Formula & Case & Functional & Remark & Result \\
\hline
bare (0001) face of ruthenium & reaction RuO4 → RuO3* + O* at a full inhibitor layer of trimethylamine (bound by NMe3 → C3H8N* + ½ H2; 3.2 per nm²), less one molecule per cell,, supercell area 1.57 nm², p_gas = 10 Pa & transition-state theory on rev-vdW-DF2//r2SCAN+rVV10 & not checked against measurements; an unconfirmed saddle; its electronic state is in doubt; with estimated vibrations & log10 of the net rate per site in s⁻¹, ignoring competing reactions (150 °C) 4.3; log10 of the net rate per site in s⁻¹, ignoring competing reactions (250 °C) 4.2; log10 of the net rate per site in s⁻¹, ignoring competing reactions (350 °C) 4.1 \\
AlF2* dissociation to AlF* + F* at the (111) surface of molybdenum & - & r2SCAN+rVV10//rev-vdW-DF2 & the same calculation in rev-vdW-DF2 missed its lab check & activation barrier from the adsorbed reactant 0.84 eV \\
gas-phase ion-pair formation e⁻ + TiCl(OMe)2 → TiCl(OMe)⁺ + OCH3⁻ + e⁻ & - & CCSD(T)//ωB97X-D3(BJ) & not checked against measurements & thermochemical threshold energy at 0 K 10.45 eV \\
amorphous indium gallium zinc oxide with an atomic ratio of In:Ga:Zn = 1:1:4 & In atom (bonded to 5 O; 3.86 Å from the defect) at interstitial H (charge +1; as a hydroxyl; nearest metals Zn at 2.3 Å, Ga at 2.4 Å, Ga at 2.7 Å, Zn at 2.8 Å and Zn at 3.2 Å) & HSE06 on r2SCAN geometries & such values missed their lab check, which had only other elements; a learned potential made the glass; includes a lasting rearrangement of the glass & quadrupole coupling C_Q of ¹¹⁵In 176 MHz \\
C2H6* dissociation to 2 CH3* on the Si termination of NiSi2(111) & - & r2SCAN+rVV10//rev-vdW-DF2 & the same calculation in rev-vdW-DF2 missed its lab check & activation barrier from the adsorbed reactant 2.07 eV; energy of the transition state relative to the gas-phase reactant 1.86 eV \\
CHCHCHCHCHO* dissociation to CHCHCHCHCO* + H* at the (111) surface of rhodium & - & optB88-vdW//rev-vdW-DF2 & not checked against measurements & reaction energy (each species adsorbed separately) -0.35 eV \\
the reaction Si2* → 2 Si* on Ni/Si-terminated NiSi(111) & - & RPBE//rev-vdW-DF2 & an adsorbate's atoms are at most weakly bonded to each other; the barrier may be far too high, as the path may not begin at the reactant's lowest pose & activation barrier from the adsorbed reactant 0.69 eV \\
Ir adatom on O-precovered Ir(111) (5.8 O/nm²) & 1.03 nm² of surface per periodic cell & optB88-vdW//rev-vdW-DF2 & the same calculation in rev-vdW-DF2 missed its lab check on clean surfaces & formation energy (against Ir(s)) 1.38 eV; change in adsorption energy from the clean surface (positive if weaker) -0.35 eV \\
alpha-quartz SiO2 & oxygen vacancy complexed with an arsenic-on-silicon substitution (VO–AsSi), lowest-energy structure taken separately for each charge & DD-r2SCAN & not checked against measurements & transition level above valence band (0/-1) 7.36 eV; pressure coefficient of the transition level's height above the valence band (0/-1) 39 meV/GPa; pressure coefficient of the transition level's depth below the conduction band (0/-1) 90 meV/GPa \\
β-Si3N4 & oxygen-on-nitrogen substitution (ON), N site with 3 Si ligands, mean bond length 1.73 Å, net spin moment 0 μB when the charge is +1 and 1 μB when it is 0 & DD-r2SCAN & one charge is never the lowest (negative U) & transition level above valence band (+1/0) 4.62 eV; transition level below conduction band (+1/0) 2.33 eV \\
gaseous GeH2I2 & name: diiodogermane & CCSD(T)//ωB97X-D3(BJ) & - & vertical ionization energy 9.44 eV \\
wurtzite-type Al0.75Sc0.25N with yttrium substituted on 8.33% of the cation sites & (0001) film, -3% biaxial strain, one Al32Sc12Y4N48 SQS, single-domain & r2SCAN+rVV10 & this method missed its lab check & piezoelectric constant d33,f of a clamped film (along its normal) 5.73 pm/V \\
gaseous IrCp(PMe3) & name: (cyclopentadienyl)(trimethylphosphine)iridium & binary-encounter-Bethe (BEB) theory on Hartree-Fock orbitals with an ωB97M-V threshold & not checked against measurements; Hartree-Fock's electronic state may differ from DFT's & total electron-impact ionization cross section at 8 eV 0.645 Å²; total electron-impact ionization cross section at 10 eV 1.79 Å²; total electron-impact ionization cross section at 12 eV 3.49 Å²; total electron-impact ionization cross section at 15 eV 6.40 Å²; total electron-impact ionization cross section at 20 eV 12.7 Å²; total electron-impact ionization cross section at 30 eV 21.7 Å² \\
bare α-Al2O3(0001) & C atom (in CH3Al; bonded to 3 H and Al) of reacted AlHMe2 (split into CH3Al (on O), H (on Al) and CH3 (on Al)), coverage 0.73 per nm² & r2SCAN on r2SCAN+rVV10 geometries & other products may be lower & Bader charge of C (ground state) -0.77 e; Bader charge of C (with the core hole, counting its charge) -1.39 e; adsorbate's gain of Bader electrons with the core hole (which overstates the charge transfer) 0.12 \\
amorphous indium gallium zinc oxide with an atomic ratio of In:Ga:Zn = 2:1:3 & Zn atom (bonded to 4 O at 1.91 to 2.03 Å), undefected host, quenched structure no. 1 & LAK on r2SCAN geometries & such values missed their lab check; a learned potential made the glass & quadrupole coupling C_Q of ⁶⁷Zn 24.2 MHz \\
F⁻ attack on a Si(OH)3-OSiH3 cluster representing SiO2 with Si–O bond rupture in aqueous medium & no further explicit waters, etchant at 1 mol/L, associative path & LC-ωPBE-D3(BJ)/SMD//B3LYP-D4 & this method missed its lab check; with so few waters the separated reactants lie too high, so the etchant seems too reactive & Gibbs energy barrier at 25 °C (largest rise from the reactants or any minimum reached first) 46.7 kJ/mol; log10 of the Eyring rate per bond in s⁻¹ (25 °C, 1 mol/L of etchant) 4.6 \\